Computed values

r²SCAN predicts that vacancy-assisted vanadium migration in hexagonal Os (osmium) (P63/mmc) (on the Os sublattice, in a pair with one Os vacancy) has a Bader charge of V (in the lowest state) of 1.26 e, a magnetic moment of V (in the lowest state) of 0 μB, a relaxation volume (in the lowest state) of -5.0 Å³ and a shortest V-Os distance (in the lowest state) of 2.66 Å.
r²SCAN on r²SCAN+rVV10 geometries predicts that a V atom (in Cl2OV; bonded to O and 2 Cl, and to 3 O of the surface) of the adsorbed product of the step O-H* + VOCl3 → O-VOCl2* + HCl on hydroxylated α-Al2O3 (0001) facet with bridge-bonded OH at a surface concentration of 15.3/nm² (θ = 0.73 nm⁻²) (remark: the product may have lower forms; less sure, as electrons probably drifted into a level that the hole pulls down) has a Bader charge of V (with the core hole, counting its charge) of 1.82 e and an adsorbate's gain of Bader electrons with the core hole (which overstates the charge transfer) of 0.67.
r²SCAN on r²SCAN+rVV10 geometries predicts that a V atom (in Cl2HOV; bonded to O and 2 Cl, and to O of the surface) of the adsorbed product of the step O-VCl3* + H2O → O-VCl2(OH)* + HCl (earlier: VCl4 binds at O-H and loses Cl as HCl) on OH-terminated α-cristobalite SiO2(101) bearing 4.9 single Si–OH groups per square nanometer (θ = 0.61 nm⁻²) (remark: the product may have lower forms) has a Bader charge of V (ground state) of 1.98 e and a local spin moment of V (ground state) of 0.96 μB.
r²SCAN gives vanadium substituting for silicon next to beryllium substituting for silicon in 4H-silicon carbide (4H polytype, charge -1, on the Si site with 4 C at 1.88 to 1.89 Å and the Si site with 4 C at 1.89 to 1.90 Å, atom: V with 4 C at 1.83 to 1.99 Å, part of the defect) a Bader charge of V (ground state) of 1.62 e.
r²SCAN gives V on Ir's site in IrO2 (P42/mnm) a Bader charge of V of 2.14 e, a magnetic moment of V of 1.16 μB, a relaxation volume of -2.3 Å³ and a shortest V-O distance of 1.93 Å.